DFT results

[LDA] rock-salt ZrN, neutral missing N atom (VN), supercell of 32 atoms, under nitrogen-rich conditions (remark: doubtful: it includes the strain energy of another functional's geometry): ΔEf = 4.18 eV
[PBEsol] FePt3Ni12 (Fmmm, no. 69), Mn at the Ni position (MnNi) (next to 8 Ni and 4 Pt), 1 of 24 replaced: average DOS within approximately ±0.4 eV of the Fermi level = 1.320 states/eV per atom, spin polarization near the Fermi level = -43.38 %, total magnetic moment per cell = 25.31 μB, highest spin moment of any atom = 3.134 μB
[PBEsol] NaCuZnSnS4 (I-4, no. 82): average electron effective mass = 0.14 m₀
[r2SCAN] Rb2CaZn2S4 (C2/m), (010) surface, 5.9 Å film: electron affinity (EA) = 2.41 eV